Simulation summary

Cr2AsP [Pmmn], (101) surface by r2SCAN → work function Φ 5.4 eV
trigonal MnIr4Ge (0001) [P-3m1] by r2SCAN → work function Φ 5.1 eV
tetragonal CaFe2Si2 (104) [I4/mmm] by r2SCAN → work function Φ 3.5 eV
orthorhombic Hg2PoTe (110) [Cmmm] by r2SCAN+rVV10 → work function Φ 4.8 eV
TiAg4 [I4/m], (121) surface by r2SCAN → work function Φ 4.4 eV
MnCu2 [P4/nmm], (001) surface by r2SCAN → work function Φ 4.2 eV
tetragonal Mo2Si (103) [I4/mcm] by r2SCAN → work function Φ 4.3 eV
tetragonal LuMn4C4 (110) [I4/m] by r2SCAN → work function Φ 3.6 eV
orthorhombic Ti3ZnN (130) [Cmcm] by r2SCAN → work function Φ 4.0 eV
tetragonal ErCrCoSi2 (001) [P4/mmm] by r2SCAN → work function Φ 2.8 eV
rhombohedral Mn2Co4Si (11-20) [R-3m] by r2SCAN → work function Φ 4.5 eV
tetragonal Ta3W (103) [P4/nmm] by r2SCAN → work function Φ 4.5 eV